Computed values

| crystal | case | functional | remark | ¹⁷O C_Q [MHz] | quadrupole asymmetry parameter η |
|---|---|---|---|---|---|
| amorphous InGaZnO4 | O atom (bonded to 1 In, 2 Ga and 1 Zn; to 1 In and 2 Ga without the defect; 3.45 Å from the defect) at an O vacancy (charge +2; the missing O was bonded to 2 In and 2 Zn; nearest metals Zn at 2.1 Å, In at 2.3 Å, In at 2.4 Å, Zn at 2.6 Å and Ga at 3.2 Å) | r2SCAN | such values missed their lab check; a learned potential made the glass | -3.10 | 0.56 |